Formula	System	Method	Remark	Result
amorphous InGaZnO4 (cooled at 270 K/ps)	O atom (of a hydroxyl; neighbours Ga at 1.89 Å (which has 4 O), Zn at 2.00 Å (4 O), In at 2.48 Å (6 O); H at 1.017 Å; 1.02 Å from the defect) at interstitial H (charge +1; as a hydroxyl; nearest metals Zn at 2.4 Å, In at 2.6 Å, Ga at 2.6 Å, In at 2.8 Å and In at 2.9 Å)	HSE06 ΔSCF on r²SCAN geometries	a learned potential made the glass; without the cell's charged background, about 0.2 eV higher per unit of positive charge	core-level O 1s binding-energy shift (relative to its element's mean in the defect-free film) 1.34 eV
HfO₂/SiO₂ on s-Si₀.₇₅Ge₀.₂₅(001) (pseudomorphic to Si)	O atom (bonded to 1 Si at 1.61 Å and 2 Hf at 2.11 to 2.26 Å; 0.4 Å into the amorphous SiO2 from the SiO2/HfO2 interface nearest the channel's lower face) in a stack	PBEsol ΔSCF on HSE06 geometries	atoms' shifts narrowly missed their lab check; one small model of the interface; the alloy is an ordered stand-in	core-level O 1s binding-energy shift (relative to the mean line inside the amorphous SiO2 on the channel's upper face) -0.34 eV; initial-state part of the O 1s shift (relative to the mean line inside the amorphous SiO2 on the channel's upper face) 0.25 eV; final-state (screening) part of the O 1s shift (relative to the mean line inside the amorphous SiO2 on the channel's upper face) -0.59 eV
α-cristobalite SiO2(101) with 4.9 single silanols per nm²	O atom (in C6H19AlHfN3O2; bonded to Al and Hf) of the adsorbed product of the step Al-O-H* + Hf(NMe2)4 → Al-O-Hf(NMe2)3* + HNMe2 (earlier: AlMe3 monomer binds at O-H and loses Me as CH4, then H2O replaces the grafted group's Me with OH, releasing CH4 (twice)), coverage 0.61 per nm²	PBEsol ΔSCF on r²SCAN+rVV10 geometries	not checked against measurements; the product may have lower forms	core-level O 1s binding-energy shift (relative to O bonded to 2 H in gaseous H2O) -3.84 eV
SiO2 on Si(001) (model 2)	O atom (bonded to 2 Si at 1.62 Å with an angle of 132°; 3.2 Å from the defect's centre; 4.8 Å into the amorphous SiO2 from the interface) at interstitial H (charge -1; 3.8 Å into the amorphous SiO2 from the interface) in a stack	PBEsol ΔSCF on HSE06 geometries	atoms' shifts narrowly missed their lab check; one small model of the interface	core-level O 1s binding-energy shift (relative to the same atom without the defect) -0.47 eV; initial-state part of the O 1s shift (relative to the same atom without the defect) -0.47 eV; final-state (screening) part of the O 1s shift (relative to the same atom without the defect) 0.00 eV